Calculated properties

When a (110)-oriented surface of orthorhombic NaO₃ [Imm2] (13.4 Å thick) is calculated with r²SCAN (remark: doubtful: the cells may differ in a second way, such as a distortion that only some of them made, so their differences needn't come from the stated change), the density of states N(E) averaged over approximately E_F ± 0.2 eV is 0.287 states/eV per atom.
When a (100)-oriented surface of tetragonal Ag₈Au [I4/mmm] (17.2 Å thick) is calculated with r²SCAN, the density of states N(E) averaged over approximately E_F ± 0.2 eV is 0.318 states/eV per atom.
We ran r2SCAN+rVV10 on tetragonal Ag₄CoSc₅ [P4/mmm] and found that its density of states N(E) averaged over approximately E_F ± 0.2 eV is 0.696 states/eV per atom, its spin polarisation in the vicinity of the Fermi level is 5.29 % and its maximum local spin moment is 1.433 Bohr magnetons.
When a (100)-oriented surface of tetragonal Ag₂La₄O [I4/mmm] (12.4 Å thick) is calculated with r2SCAN+D4, the density of states N(E) averaged over approximately E_F ± 0.2 eV is 1.054 states/eV per atom.
We ran GGA-PBEsol on Y3Pt2AgIn3 [P-62m] and found that its density of states N(E) averaged over approximately E_F ± 0.2 eV is 0.515 states/eV per atom.
When a (100)-oriented surface of tetragonal In₂Ni₄Sr [I4/mcm] (7.8 Å thick) is calculated with GGA-PBEsol, the density of states N(E) averaged over approximately E_F ± 0.2 eV is 0.912 states/eV per atom.
When the (100) surface of SmRh2B2C [I4/mmm] (3.8 Å film) is calculated with r²SCAN (remark: doubtful: the cell isn't fully relaxed), the density of states N(E) averaged over approximately E_F ± 0.2 eV is 1.015 states/eV per atom, the spin polarisation in the vicinity of the Fermi level is 67.21 % and the maximum local spin moment is 5.390 Bohr magnetons.
When a (11-20)-oriented surface of hexagonal Al₂GaLa₂Ge [P-6m2] (6.5 Å thick) is calculated with HSE, the density of states N(E) averaged over approximately E_F ± 0.2 eV is 0.620 states/eV per atom.
When hexagonal ordered Zr₂CTe₀.₅Se₀.₅ [P-6m2] is calculated with DFT-LDA, the density of states N(E) averaged over approximately E_F ± 0.2 eV is 0.231 states/eV per atom.
When a (11-20)-oriented surface of hexagonal Sc₂PBi [P6₃/mmc] (5.7 Å thick) is calculated with GGA-PBEsol, the density of states N(E) averaged over approximately E_F ± 0.2 eV is 0.911 states/eV per atom.
When a (110)-oriented surface of tetragonal IrTa [I4₁/amd] (9.6 Å thick) is calculated with r2SCAN+rVV10, the density of states N(E) averaged over approximately E_F ± 0.2 eV is 0.674 states/eV per atom.
When a (010)-oriented surface of monoclinic AlIn₂F₆ [C2/m] (7.2 Å thick) is calculated with SG4, the density of states N(E) averaged over approximately E_F ± 0.2 eV is 0.059 states/eV per atom.